Simulation summary

With r2SCAN+rVV10, we obtain for cubic CoAl(110) on a cubic AlAs(110) substrate a shortest distance across of 2.41 Å and an interface dipole of 0.834 eV.

With r2SCAN+rVV10, we obtain for A15 W(100) on a hexagonal ZnO(10-10) substrate a shortest distance across of 1.88 Å and an interface dipole of -0.148 eV.

With r2SCAN+rVV10, we obtain for hexagonal WC(10-10) on a cubic SrTiO3(110) substrate a shortest distance across of 1.41 Å and an interface dipole of 1.56 eV.

With r2SCAN+rVV10, we obtain for cubic ZrIr3(100) on a tetragonal CdZnTe2(001) [zincblende (100)] substrate a shortest distance across of 2.49 Å and an interface dipole of 0.420 eV.